DFT results

An interstitial cobalt atom in Al7GaN8 [Cm, #8] (alloy with ordered site occupancies) was studied in DFT-HSE06, where its minimum Co–N interatomic distance in charge state +3 equals 2.00 Å, its minimum Co–N interatomic distance in charge state +2 equals 2.01 Å, its minimum Co–N interatomic distance in charge state +1 equals 2.08 Å, its minimum Co–N interatomic distance in charge state 0 equals 1.86 Å and its minimum Co–N interatomic distance in charge state -1 equals 1.90 Å.

Within DFT-r2SCAN, a cobalt-for-aluminum substitution in AlN is found to have a minimum Co–N interatomic distance in charge state 0 of 1.94 Å, a Δr(Co) from the lattice site, q = 0 of 0.01 Å, a minimum Co–N interatomic distance in charge state -1 of 2.01 Å, a Δr(Co) from the lattice site, q = -1 of 0.02 Å, a minimum Co–N interatomic distance in charge state -2 of 2.03 Å and a Δr(Co) from the lattice site, q = -2 of 0.07 Å.